DFT results

r2SCAN meta-GGA predicts that V2RbAsO8 in #147 has a distance to the next valence band of 0.00 eV.